Q: What does r2SCAN give for interstitial-type H defect near the boundary of non-crystalline Al2O3 on non-crystalline InGaZnO4 (depth of 1.7 Å in amorphous InGaZnO4 from interface 1, 1 O neighbor(s) in charge state +1, 2 In neighbor(s) in charge state -1) (remark: one site in one model; shallow levels aren't counted)?
A: The stable charge across the gap of amorphous InGaZnO4 is 1 e.

Q: What does HSE06-D3//r2SCAN+rVV10 give for adsorption system of HfBr4 on hydroxylated HfO2(-111) (monoclinic phase), 2.3 terminal and 2.3 bridging OH nm^-2 (coverage 0.76 per nm², reacted: split into HfBr3 (on Hf and O) and Br (on Hf), 1 Br-Hf bond opened) (remark: not checked against measurements; other products may be lower)?
A: The reactive adsorption energy from the gas (negative if exothermic) is -3.70 eV.